DFT results

| formula | space group | system | theory | result |
|---|---|---|---|---|
| TaPtSi | P-62m | - | GGA-PBEsol | cell volume per atom 15.0 A^3/atom |
| orthorhombic AgAu4Sb | Cmmm, #65 | - | HSE | E_form 0.03 eV per atom |
| tetragonal PbRh2Cr | I4/mmm, #139 | +2% biaxial strain in (001), no Poisson relaxation | r²SCAN | theoretical electronic band gap 0.00 eV |
| rhombohedral TaHf2Se6 | R-3, #148 | (0001) biaxial strain, ε = +0.8% | HSE06+D3(BJ) | electronic density of states near the Fermi level (within about 0.2 eV) 0.332 states/eV per atom |
| orthorhombic Ga3Ni10Eu | Fmm2, #42 | - | PBE+U | maximum spin magnetic moment on a single atom 6.690 μ_B |
| cubic MgSr3O4 | Pm-3m, #221 | - | r²SCAN | cell volume per atom 15.8 A^3/atom |
| tetragonal SnCdNaKS4 | I-4, #82 | sheared by +2.25% between the [100] and [001] axes | GGA-PBEsol | direction-averaged hole mass mh (harmonic mean) 0.837 m0; ΔE vs. the undeformed cell 0.507 meV per atom; shearing stress 0.274 GPa |
| hexagonal PbAu | P63/mmc, #194 | using the AuSn cell parameters | GGA-PBEsol | electronic density of states near the Fermi level (within about 0.2 eV) 0.298 states/eV per atom; mean magnitude of the group velocity on the Fermi surface 12.84 10⁵ m/s; Voigt–Reuss–Hill shear modulus 19.40 GPa; E_Hill 55.22 GPa; elastic constant C11 131.8 GPa; elastic constant C12 119.8 GPa |